Computed values

Task: estimate the r2SCAN result for Ag on Ti's site in TiSi2 in Cmcm.
Answer: QTAIM atomic charge q(Ag) -0.22 e, local magnetic moment on Ag 0 Bohr magnetons, relaxation volume 9.5 Å3, d$_{min}$(Ag-Si) 2.45 Å and d$_{min}$(Ag-Ti) 3.11 Å

Q: What does r2SCAN give for vacancy-mediated migration of Ag in W (tungsten) in Pm$\bar{3}$n, No. 223 (W-site substitutional–vacancy pair, vacancy also on the W site)?
A: The Q$_{Bader}$(Ag), lowest-energy state is -0.77 e, the m_Ag, lowest-energy state is 0 Bohr magnetons, the relaxation volume Ω$_{rel}$ of the lowest-energy state is -6.6 Å3 and the minimum Ag-W distance in the ground state is 2.79 Å.

Task: estimate the r2SCAN result for interstitial Ag diffusion in RuSi (ruthenium monosilicide) in Pm$\bar{3}$m, No. 221.
Answer: Bader charge on Ag at the saddle point -0.69 e, transition-state silver magnetic moment 0 Bohr magnetons, relaxation volume at the saddle point 32.4 Å3, shortest Ag–Si separation in the transition-state geometry 2.20 Å and shortest Ag–Ru separation in the transition-state geometry 2.41 Å

Q: What does r2SCAN give for silver interstitial in amorphous GeSe (charge: +1, configurational average over supercells) (remark: a learned potential made the glass)?
A: The Bader net charge q$_{B}$ of Ag at the top of the migration barrier is 0.29 e, the total magnetisation at the diffusion saddle point is 0.0 Bohr magnetons, the d$_{NN}$(Ag) at the migration transition state is 2.55 Å and the distortion energy of the amorphous matrix at the saddle point for migration is 0.35 eV.

Task: estimate the r2SCAN result for Ag on Zr's site in ZrC in Fm-3m.
Answer: QTAIM atomic charge q(Ag) 0.46 e, local magnetic moment on Ag 0 Bohr magnetons, relaxation volume -0.4 Å3 and d$_{min}$(Ag-C) 2.43 Å

Task: estimate the r2SCAN result for silver interstitial in amorphous W$_{64}$B$_{20}$N$_{16}$ (inserted into the largest voids, then relaxed, average over sites) (remark: a learned potential made the glass).
Answer: Bader charge of Ag at its equilibrium site -0.31 e, volume of the Bader basin of Ag at its resting site 16.0 Å3, local magnetic moment of Ag in the relaxed position 0 Bohr magnetons and relaxed NN distance around Ag 2.36 Å